formula	case	functional	remark	kinetic energy Ek of He after scattering from the surface [eV]	E_out/Ein for reflected He [%]
initially bare Si(100), with buckled dimers (p(2×2)), after adding 13.5 F per nm²	one impact of a neutral 25 eV He atom, incident along the normal, aimed at a point 0.1 Å from the highest Si atom, on a line that passes 1.30 Å from F 0.8 Å above the top and 1.50 Å from F 0.6 Å above the top, slab at 0 K	PBEsol molecular dynamics	not checked against measurements; the pseudopotentials make the closest collision's repulsion too low; one trajectory, not a mean	16.35	65.4